Computed values

Formula; Symmetry; Functional; Energy of formation [eV/atom]
Ca2ScAgTe4; P2/m, no. 10; r²SCAN; -1.3
Cd3HgAs8; C222, no. 21; PET-OMat-S (machine-learned potential); 0.0